r²SCAN molecular dynamics run on BN, recoiling B atom, hexagonal BN structure, bonded to 3 N, 192-atom cell at 0 K, at r2SCAN+rVV10's lattice, kicked about 3° off [-1010], 3° from pointing at a bonded neighbour, on a line that passes 0.1 Å from the N atom 1.4 Å ahead finished: greatest distance of the primary recoil atom from its original site for an initial kinetic energy of 39.1 eV = 0.73 Å, greatest distance of the primary recoil atom from its original site for an initial kinetic energy of 42.8 eV = 0.75 Å
r²SCAN molecular dynamics run on antimony tritelluride, primary Te recoil, Bi2Te3-type, 6 Sb nearest neighbours, 140 atoms, 0 K, lattice fixed at r2SCAN+rVV10, PKA launched about 3° off [10-10], 36° away from a bonded neighbour, passing 1.9 Å from the Sb atom lying 2.6 Å ahead finished: greatest distance of the primary recoil atom from its original site for an initial kinetic energy of 6.91 eV = 1.98 Å, greatest distance of the primary recoil atom from its original site for an initial kinetic energy of 9.95 eV = 2.60 Å, greatest distance of the primary recoil atom from its original site for an initial kinetic energy of 10.9 eV = 2.76 Å, greatest distance of the primary recoil atom from its original site for an initial kinetic energy of 11.9 eV = 2.90 Å
r²SCAN molecular dynamics run on gallium(III) nitride [P63mc, hexagonal], primary N recoil, hexagonal wurtzite lattice, struck atom bound to 4 gallium atoms, cell of 192 atoms at 0 K, knocked towards one of them at roughly 3° to the bond line, 3° from heading straight for a bonded atom and 71° from the hexagonal axis, initial line of flight missing the gallium atom 1.9 Å ahead by 0.1 Å finished: greatest distance of the primary recoil atom from its original site for an initial kinetic energy of 29.7 eV = 4.59 Å
r²SCAN molecular dynamics run on WSe2, recoiling W atom, 2H polytype, bonded to 6 Se, 150-atom cell at 0 K, at r2SCAN+rVV10's lattice, kicked along [-1 0.52 0.48 0.11], 36° from pointing at a bonded neighbour, on a line that passes 0.9 Å from the W atom 3.2 Å ahead finished: greatest distance of the primary recoil atom from its original site for an initial kinetic energy of 6.91 eV = 0.92 Å, greatest distance of the primary recoil atom from its original site for an initial kinetic energy of 11.9 eV = 1.49 Å, greatest distance of the primary recoil atom from its original site for an initial kinetic energy of 17.2 eV = 1.78 Å, greatest distance of the primary recoil atom from its original site for an initial kinetic energy of 20.6 eV = 1.91 Å, greatest distance of the primary recoil atom from its original site for an initial kinetic energy of 24.8 eV = 2.04 Å, greatest distance of the primary recoil atom from its original site for an initial kinetic energy of 29.7 eV = 2.17 Å